PBE+U gives LaVNbO6 (C2) a net magnetization of 0.1 μB per atom.

HSE06@PBE predicts that a 2D sheet of Bi1 Ge1 S4 Sb1 (+2% biaxial strain in its plane) has a computed bandgap energy of 1.0 eV.

PBEsol predicts that Co1 Fe1 Ni1 (Imm2, no. 44) has a DOS near E$_{F}$ (about ±0.2 eV) of 1.135 states/eV per atom, a Fermi-surface average of v$_{F}$ of 2.453 10⁵ m/s, a spin polarization near the Fermi level of -67.70 % and a largest atomic spin magnetic moment of 2.495 μ_B.

PBE gives Ba3Ti2SnO9 (Cmmm) (at 2.5 GPa) (remark: doubtful) an electron band mass of 1.56 m_0.

PBE predicts that Al3 B1 N4 (Pm, no. 6) (at 4 GPa) has a length of lattice vector a of 4.779 Å, a b lattice parameter of 2.987 Å, a c lattice constant of 5.196 Å, a ρ$_{calc}$ of 3.309 g/cc, a ⟨d$_{NN}$⟩ of 1.732 Å and a shortest Al nearest-neighbour distance of 1.833 Å.

PBE gives Li4MoO4 (I4/m) a DOS near E$_{F}$ (about ±0.2 eV) of 0.284 states/eV per atom and a spin polarization near the Fermi level of 70.57 %.

WC gives CoPtAgAl (P4mm) (remark: doubtful: it includes the strain energy of another functional's geometry) a formation energy of -0.2 eV atom⁻¹.

PBE gives C2 Si1 Zr1 (P3m1, no. 156) an arithmetic mean of the Voigt and Reuss shear moduli of 32.16 GPa, a VRH Young's modulus of 90.38 GPa, an elastic modulus C$_{11}$ of 270.1 GPa, an elastic modulus C$_{12}$ of 90.74 GPa and an elastic modulus C$_{13}$ of 97.19 GPa.